First-principles data

With r2SCAN+rVV10//rev-vdW-DF2, we obtain for the reaction CH2CCCCH* → CHCCCCH* + H* on Mo(110) (remark: the same calculation in rev-vdW-DF2 missed its lab check) an activation energy from the adsorbed reactant of 0.45 eV.
With rev-vdW-DF2, we obtain for CNC(CH2)NC* → CH2CNC* + CN* on CH/Ru(0001) (CH precoverage = 7.9 nm⁻²) (slab cell with a surface area of 1.02 nm²) (remark: this method missed its lab check on clean surfaces' barriers; the layer rearranges into a lower form than its reference; the layer has a lower arrangement that the search missed; counts from the reactant's rearranged layer) an activation energy from the adsorbed reactant of 1.23 eV and a reverse activation barrier from the separately adsorbed products of 1.04 eV.